DFT results

Within HISS, a thin (10-10)-oriented layer of SrLa2Cu6 (~13 Å slab cut parallel to the {11-20} planes of the hexagonal parent structure) is found to have a density of states within about 0.2 eV of the Fermi level of 0.629 states/eV per atom.
Within r²SCAN, Rb2PoCl6(101) (space group I4/m, No. 87) (t_film = 17.9 Å) is found to have a surface energy of 0.07 J/m².
InAlSe2(001) (space group C2/c, No. 15) (t_film = 22.1 Å) was studied in HSE06, where its calculated smallest direct gap equals 1.570 eV.
Within r2SCAN+D4, the point defect Cs_Ba in BaZnGa (space group P63/mmc, No. 194) (substitution level 1/8) is found to have a substitution energy of 1.81 eV.
The (100) surface of Li2BaSiTe4 (space group I-42m) (15.0 Å film) was studied in r²SCAN, where its surface energy equals 0.32 J/m².
The (001) surface of Y3Au4Ga2 (space group C2/m) (7.7 Å film) was studied in GGA-PBEsol, where its calculated band gap equals 0.00 eV.
Within r²SCAN, Sn2PbTeO4Br2 (space group Amm2, No. 38) is found to have a formation energy of -1.20 eV per atom.
Sr7Ca3(100) (space group P-1, No. 2) (t_film = 11.1 Å) was studied in optB88-vdW (remark: doubtful: it includes the strain energy of another functional's geometry), where its surface energy equals 0.49 J/m².